Simulation summary

Au1 Cs2 I6 Sc1 (No. 123) was studied in r2SCAN+rVV10, where its hole effective mass in the heaviest direction equals 1.45 m₀, its vertical energy spacing from the valence band edge to the next band below equals 0.74 eV, its minimum energy separation to the next conduction band for states near the CBM equals 0.78 eV and its minimum VB1–VB2 splitting over states near the VBM equals 0.59 eV. Cd2 Po1 Se1 (No. 31) was studied in r²SCAN, where its net spin moment equals 0.00 μB per atom. As3 La4 Te1 (No. 166) was studied in r2SCAN, from the Fermi surface, where its mean free-carrier plasma frequency ωpl equals 2.87 eV. Within r2SCAN+rVV10, Pb1 Se2 Ta1 (No. 187) is found to have a D_calc of 9.41 g/cc, an E_hull (compound itself excluded from the hull) of -29 meV per atom, a cohesion energy of 4.98 eV per atom and a density of states at the Fermi level of 0.43 per eV per atom. I4 O1 W1 (No. 87) was studied in r2SCAN+rVV10, where its net spin moment equals 0.00 μB per atom. Ti4CdInC2 (P-6m2) was studied in GGA-PBEsol, where its enthalpy of formation equals -0.67 eV per atom. Within HSE, Cd4 K1 O12 V3 (No. 15) is found to have a calculated energy band gap of 3.95 eV. strontium aluminosilicate (No. 15) was studied in r2SCAN+rVV10 (remark: without LO-TO splitting), where its maximum zone-center phonon frequency (no LO-TO splitting) equals 1105 cm-1. Within mBJ, Cs1 F1 Pb2 S2 (No. 8) is found to have a calculated Tran–Blaha modified Becke–Johnson (TB-mBJ) electronic band gap of 2.14 eV. Al1 Nb6 Sb1 (No. 200) was studied in r²SCAN, where its enthalpy of formation equals -0.29 eV per atom. Li3 Na1 O8 S2 (No. 147) was studied in r²SCAN, where its volume equals 10.5 A^3/atom. Within r²SCAN, Ga5 O12 Sc3 (No. 6) is found to have a volume of 11.5 A^3/atom. Within r²SCAN, Pt2Zn (I4/mmm) is found to have a phonon-limited electrical resistivity at room temperature in the lowest-resistivity direction of 3.53 micro-ohm cm, a ρ_max/ρ_min over crystal directions of 1.89, a phonon contribution to the resistivity at 77 K (Ziman formula, r2SCAN meta-GGA) of 0.82 micro-ohm cm, a phonon-limited temperature coefficient of resistivity α (r2SCAN, 300 K) of 0.348 % per K, a r2SCAN Drude scattering time τ at room temperature of 20.1 fs and a ħω_p (r²SCAN) of 7.62 eV. Within an independent-particle absorption spectrum (r2SCAN+rVV10, shifted to HSE06's gap), disodium ditelluride (No. 55) is found to have a double refraction for 589 nm light of 4.368, an index of refraction at 589 nm of 4.68 and a calculated absorption onset offset E_onset − Eg of 1.06 eV. Bi1 Zr3 (No. 223) was studied in r2SCAN+rVV10, where its net spin moment equals 0.00 μB per atom. Within r2SCAN with the coupling to phonons, Ti5AlC3H (No. 160) is found to have an electronic specific heat coefficient γ calculated with r2SCAN of 13.12 mJ/(mol K²).